| formula | space group | case | theory | remark | result | experiment |
|---|---|---|---|---|---|---|
| Ca$_{4}$PSbO | I4mm, tetragonal | - | PBEsol | - | cell volume per atom 23.3 Å³ per atom | - |
| ordered Sr$_{0.25}$Ca$_{0.75}$Mg$_{2}$ | P3m1, trigonal | - | PBEsol | doubtful | DOS within ~0.4 eV of E$_{F}$ 0.742 states/eV per atom | - |
| WSiGe | Pmmn | Al substituting for Ge, 1 in 8 | PET-OMAD-S (machine-learned potential) | - | ΔE$_{sub}$ -0.47 eV | - |
| TaNbC | P3m1, trigonal | (11$\bar{2}$0) face, thickness t = 6.2 Å | r²SCAN | - | DOS within ~0.2 eV of E$_{F}$ 0.824 states/eV per atom | - |
| stibiocolumbite (SbNbO$_{4}$) | - | substitutional tin on the antimony site, with 12.5% tin | HSE06@PBE | - | calculated largest spacing between adjacent energy levels near the Fermi level 1.796 eV; calculated energy separation between the highest filled and lowest empty states 1.164 eV; total magnetization of the cell 1 μB; maximum local spin moment 0.256 μB | undoped SbNbO4 (Pna21): band gap = 3.12 eV (powder) |
| InAlSbBi | R3m, rhombohedral | (11$\bar{2}$0) face, thickness t = 6.9 Å | SCAN | doubtful: it includes the strain energy of another functional's geometry | specific surface energy 0.51 J m⁻² | - |
| BiCu | P6$_{3}$/mmc, hexagonal | (11$\bar{2}$0) face, thickness t = 8.8 Å | r²SCAN | - | specific surface energy 0.58 J m⁻² | - |
| TiNbAlC | P$\bar{3}$m1, trigonal | substitutional tungsten on the titanium site, 1 in every 8 substituted | r²SCAN | - | cell length a 3.075 Å; length of lattice vector c 13.79 Å; average distance from the impurity site to the 3 nearest atoms 2.103 Å; ΔV/V (per-atom volumes) -0.712 % | - |